Simulation summary

Q: What does HSE06 hybrid DFT give for N on O's site with added H near the interface of amorphous SiO2 on amorphous InGaZnO4 (3.0 Å into the amorphous InGaZnO4 from interface 1) (remark: one site in one model; the passivant doesn't stay bonded at the defect; not checked against measurements)?
A: The Eb(H) referenced to H interstitial 6.0 Å inside a-InGaZnO₄, bound > 0, EF = EC of a-InGaZnO₄ is 0.61 eV.